- wurtzite GaN (P6₃mc), Beᵢ–Be_Ga pair, charge +1, atom: Be with 4 N at 1.67 to 1.86 Å, 1 Be at 1.90 Å and 3 Ga at 2.31 to 2.41 Å, part of the defect: r2SCAN ΔSCF (remark: such values missed their lab check, which had only other elements) Be 1s core-level binding energy shift relative to substitutional Be on the Ga site in charge state -1 1.82 eV
- SiO₂ on the basal planes of 4H-SiC, C atom (bonded to 4 Si at 1.87 to 1.97 Å; 3.1 Å from the defect's centre; 1.3 Å into the 4H-SiC from the interface at the Si face (0001) of 4H-SiC) at a C vacancy (charge +2; 3.8 Å into the 4H-SiC from the interface at the Si face (0001) of 4H-SiC) in a stack: hybrid DFT (HSE06) (remark: one small model of the interface) ground-state intrinsic atomic orbital charge q_IAO of C -1.04 e
- amorphous Ga-Zn-O with Ga:Zn = 5:1, O atom (bonded to 3 Ga; 3.23 Å from the defect) at interstitial H (charge +1; as a hydroxyl; nearest metals Ga at 2.4 Å, Ga at 2.4 Å, Ga at 2.4 Å, Ga at 2.5 Å and Ga at 2.9 Å): DFT (r2SCAN) (remark: such values missed their lab check; a learned potential made the glass) nuclear quadrupole coupling constant C_Q of ¹⁷O 5.74 MHz, quadrupolar asymmetry parameter η_Q 0.13
- zincblende AlAs (F4̄3m), Hᵢ–Va_Al pair, charge -2, C3v symmetry, local vibrational mode: the 2nd highest of 2, a bend or wag of H across its bond to As, 2-fold degenerate: PBEsol at r2SCAN's lattice harmonic mode frequency ω (64-site supercell, Brillouin zone sampled at one point) 501 cm⁻¹
- MgO (Fm3̄m), Tc_Mg defect, net spin moment: 2 μB for charge +1, 1 μB for charge 0: DFT (r2SCAN) (remark: the carrier changes its orbital on the way; from an extrapolated curve; such barriers missed their lab check, and real ones can be far lower) classical electron-capture energy barrier from the crossing of the configuration-coordinate curves, initial charge +1 0.26 eV, classical hole capture barrier at charge 0 from the configuration coordinate diagram 1.10 eV
- beta-Ga₂O₃, Clᵢ defect: hybrid DFT (HSE06) nearest-neighbor Cl-O distance (charge state +3) 1.52 Å
- the aqueous cleavage of the Si-N bond of SiF3-NHSi(OH)3 (a cluster model of silicon nitride) by water, 3 further explicit waters, in pure water, associative path: LC-ωPBE-D3(BJ)/SMD//B3LYP-D4 (remark: this method missed its lab check; ωB97M-V's Si-N barriers are far below those from measured etch rates) effective activation Gibbs energy at 25 °C (maximum rise above the lowest preceding minimum, reactants included) 20.0 kJ/mol, log₁₀(k_TST/s⁻¹) per bond (pure H₂O, 25 °C) 9.3
- OsAl (Pm-3m), free-standing 0.96 nm diameter [111] nanowire, 28 atoms per repeat, as Al14Os14: RPBE on rescaled r2SCAN geometries (remark: functionals differ widely on its moments) highest atom-resolved magnetic moment 0.41 μB, minimum atomic magnetic moment m_min (negative when opposite to the largest moment) -0.01 μB, sum of local magnetic moments per 28-atom cell 1.81 μB
- amorphous Ga-Zn-O with Ga:Zn = 1:2, Zn atom (bonded to 4 O at 1.88 to 2.04 Å), non-defective cell, melt-quench realization 5: LAK on r2SCAN geometries (remark: such values missed their lab check; a learned potential made the glass) ⁶⁷Zn quadrupole coupling constant (C_Q) -22.2 MHz
- amorphous Ga-Zn-O with Ga:Zn = 1:5, O atom (bonded to 4 Zn; 2.97 Å from the defect) at an O vacancy (charge +2; the missing O was bonded to 5 Zn; nearest metals Zn at 2.3 Å, Zn at 2.3 Å, Zn at 2.4 Å, Zn at 2.6 Å and Zn at 2.7 Å): DFT (r2SCAN) (remark: not checked against measurements; a learned potential made the glass; includes a lasting rearrangement of the glass; without the cell's charged background, about 0.2 eV higher per unit of positive charge; with the core hole its sign may differ) O 1s BE shift (initial state only) vs. mean O BE of the defect-free film -0.03 eV, initial-state oxygen 1s core-electron binding energy minus that of the same atom without the defect 0.00 eV
- bilayer of HfSSe (S-Hf-Se from the bottom) on HfSSe (Se-Hf-S from the bottom) in AcB CaB stacking, atomic planes listed from the bottom, A/B/C for anions and a/b/c for cations: rev-vdW-DF2 (remark: not checked against measurements) energy of the valence band top measured from the vacuum level above -5.905 eV, conduction band minimum relative to the top vacuum level -5.256 eV
- amorphous In-Zn-O with In:Zn = 2:1, O atom (bonded to 4 In; to 3 In without the defect; 3.58 Å from the defect) at an O vacancy (charge +2; the missing O was bonded to 2 In and 1 Zn; nearest metals In at 2.1 Å, Zn at 2.4 Å, In at 3.0 Å, Zn at 3.0 Å and In at 3.2 Å): DFT (r2SCAN) (remark: such values missed their lab check; a learned potential made the glass; includes a lasting rearrangement of the glass) nuclear quadrupole coupling constant C_Q of ¹⁷O -2.18 MHz, quadrupolar asymmetry parameter η_Q 0.81
- SiH₄ adsorbate on tetragonal MoSi₂(112) (Si termination) precovered with CO at 9.7 nm⁻², A = 1.24 nm²: rev-vdW-DF2 (remark: this method missed its lab check on clean surfaces; the surface itself rearranges; an adsorbed state may be short-lived; the layer has a lower arrangement that the search missed; may include a further rebuilding of the surface) energy of adsorption (negative = exothermic) -0.36 eV, E_ads − E_ads(clean surface), positive if weaker -0.14 eV
- a-Si₃N₄ with 4.3 NH₂/nm² and 4.3 NH/nm², etch step (*N)2(*NH)Si(NH2) + HCl(g) → (*N)2(*NH)SiCl + NH3(g) (HCl replacing NH2), scission of the 1.71 Å bond at the Si with starting Si-N bonds of 1.71, 1.71, 1.81 and 1.85 Å, in-plane cell area 1.16 nm²: transition-state theory on RPBE//r2SCAN+rVV10 (remark: r2SCAN+rVV10 missed its lab check on barriers; a higher saddle may lie on the way; a proton is already shared or passed in the adsorbed state; its edge-sharing tetrahedra may be unusually reactive; one patch of a glass that a learned potential made; one site of one small amorphous model; the saddle covers only a later part of the step; the surface is metastable, as it has a lower form) common logarithm of the rate coefficient in s⁻¹ for crossing the barrier from the adsorbed state at 25 °C -15.3, common logarithm of the rate coefficient in s⁻¹ for crossing the barrier from the adsorbed state at 250 °C -3.2, common logarithm of the rate coefficient in s⁻¹ for crossing the barrier from the adsorbed state at 600 °C 3.2
- Al(C₂H₅)₃Cl* → Al(C₂H₅)₃* + Cl* on the Al-terminated NiAl(100) surface: r2SCAN+rVV10//rev-vdW-DF2 (remark: the same calculation in rev-vdW-DF2 missed its lab check) E_TS − E_IS, with the adsorbed reactant as initial state 0.75 eV
- the reaction Ru(C2H5)Cp(CO)2* → Ru(C2H5)(CO)2* + (Cp)* on Ru(0001) precovered with 3.8 NH per nm², 1.59 nm² cell: harmonic transition-state theory on RPBE//rev-vdW-DF2 (remark: DFT didn't follow the whole path; may be too fast, as any rise to the separated fragments isn't counted; the reactant is unbound in this method, so this means little) log₁₀ of the forward rate constant k_f (s⁻¹) at 200 °C 6.7, log₁₀ of the forward rate constant k_f (s⁻¹) at 300 °C 7.8, log₁₀ of the forward rate constant k_f (s⁻¹) at 400 °C 8.6